DFT results

[r2SCAN+D3(BJ)] ZrNbTe4 (C2/m), neutral missing Zr atom, cell size N_atoms = 36: mean radial displacement of the defect's first coordination shell (positive outward) = -0.090 Å, maximum host-atom displacement Δr_max = 0.113 Å
[DFT-r2SCAN] HfNi4Si2 (P4_2/mnm), neutral antisite Hf on the Ni sublattice, cell size N_atoms = 28: mean radial displacement of the defect's first coordination shell (positive outward) = 0.109 Å, maximum host-atom displacement Δr_max = 0.261 Å